DFT results

vdW-DF gives a (0 1 0)-oriented surface of NbW₃Mo₈ intermetallic in Cmmm, no. 65 (9.4 Å thick) a density of states within about 0.2 eV of the Fermi level of 0.755 states/eV per atom.
vdW-DF-C09 predicts that a (10-10)-oriented surface of La₃CoAl₃Sn₂ intermetallic in P-62m, no. 189 (19.2 Å thick) has a density of states within about 0.2 eV of the Fermi level of 0.610 states/eV per atom.
MGGAC predicts that a (0 0 1)-oriented surface of zirconium niobium carbide Zr₄NbC₄ in I4/m, no. 87 (9.3 Å thick) has a density of states within about 0.2 eV of the Fermi level of 0.428 states/eV per atom.
DFT (r2SCAN) predicts that a (001) film of RaCrS2 (about 9 Å thick (on the ordered crystal's own axes), with O for the outermost S) has a density of states within about 0.2 eV of the Fermi level of 0.140 states/eV per atom, a spin polarisation near the Fermi level of 98.15 % and a largest spin moment on one atom of 2.939 μB.
v2-sregTM gives the Pu(0 0 1) surface in Fddd, no. 70 (10.5 Å thick) a density of states within about 0.2 eV of the Fermi level of 2.779 states/eV per atom.
hybrid DFT (HSE06) predicts that YAgCuIn intermetallic in F-43m, no. 216 has a density of states within about 0.2 eV of the Fermi level of 0.273 states/eV per atom and a mean Fermi velocity of 8.285 10⁵ m/s.
DFT-PBEsol predicts that a (10-10)-oriented surface of Ru₅Rh intermetallic in R32, no. 155 (4.0 Å thick) has a density of states within about 0.2 eV of the Fermi level of 1.606 states/eV per atom.
vdW-DF2 gives a (11-20)-oriented surface of Ru₃RhCo₃ intermetallic in R3m, no. 160 (3.9 Å thick) a density of states within about 0.2 eV of the Fermi level of 1.593 states/eV per atom, a spin polarisation near the Fermi level of -21.17 % and a largest spin moment on one atom of 1.763 μB.
r2SCAN+D4 predicts that the (001) surface of Au5Ag6Zn in Immm (12.0 Å film) has a density of states within about 0.2 eV of the Fermi level of 0.253 states/eV per atom.
GAM gives TiIrAu intermetallic in C2/m, no. 12 a density of states within about 0.2 eV of the Fermi level of 0.695 states/eV per atom.
optB86b-vdW predicts that a (1 0 0)-oriented surface of BaAu₂GaAl intermetallic in P4/nmm, no. 129 (9.2 Å thick) has a density of states within about 0.2 eV of the Fermi level of 0.692 states/eV per atom.
DFT-PBEsol gives Ti₃Nb intermetallic in Amm2, no. 38 a density of states within about 0.2 eV of the Fermi level of 1.696 states/eV per atom and a mean Fermi velocity of 2.545 10⁵ m/s.
DFT (r2SCAN) gives a (11-20)-oriented surface of zirconium nickel germanide ZrNiGe in P6₃mc, no. 186 (4.1 Å thick) a density of states within about 0.2 eV of the Fermi level of 0.494 states/eV per atom.
DFT (LDA) predicts that the (110) surface of Ir8Pd in I4/mmm (11.5 Å film) has a density of states within about 0.2 eV of the Fermi level of 1.196 states/eV per atom.
HISS predicts that LaZnGa₃ intermetallic in P2₁/m, no. 11 has a density of states within about 0.2 eV of the Fermi level of 0.254 states/eV per atom.
r2SCAN+SOC gives the (11-20) surface of Ba2Pt in R-3m (6.8 Å film) a density of states within about 0.2 eV of the Fermi level of 0.639 states/eV per atom.
r2SCAN+D3(BJ)-ATM predicts that a (1 0 0)-oriented surface of Zr₆PtPd intermetallic in I4/mmm, no. 139 (9.3 Å thick) has a density of states within about 0.2 eV of the Fermi level of 0.904 states/eV per atom.
hybrid DFT (HSE06) gives a (1 1 0)-oriented surface of VNi intermetallic in P4/mmm, no. 123 (10.6 Å thick) a density of states within about 0.2 eV of the Fermi level of 0.713 states/eV per atom.
hybrid DFT (HSE06) gives a slab cut parallel to the (110) plane of V₂MoPd intermetallic (about 11 Å thick, with zinc in place of the outermost palladium) a density of states within about 0.2 eV of the Fermi level of 0.841 states/eV per atom.
hybrid DFT (HSE06) gives a (1 0 0)-oriented surface of magnesium hafnium tantalum nitride Mg₃Hf₂TaN₆ in C2/m, no. 12 (6.6 Å thick) a density of states within about 0.2 eV of the Fermi level of 0.146 states/eV per atom.
DFT-PBEsol gives MgZn₂Al₂ intermetallic in I4/mmm, no. 139 a density of states within about 0.2 eV of the Fermi level of 0.278 states/eV per atom.
hybrid DFT (HSE06) gives a (11-20)-oriented surface of titanium hafnium niobium carbide TiHf₂NbC₄ in R3m, no. 160 (8.0 Å thick) a density of states within about 0.2 eV of the Fermi level of 0.201 states/eV per atom.
rev-vdW-DF2 predicts that a (1 0 0)-oriented surface of lanthanum copper iridium germanide LaCuIrGe₂ in I-4m2, no. 119 (4.2 Å thick) has a density of states within about 0.2 eV of the Fermi level of 0.664 states/eV per atom.
DFT (r2SCAN) gives a (1 0 1)-oriented surface of Ti₄CoBi₂ intermetallic in I4/mcm, no. 140 (10.9 Å thick) a density of states within about 0.2 eV of the Fermi level of 0.957 states/eV per atom.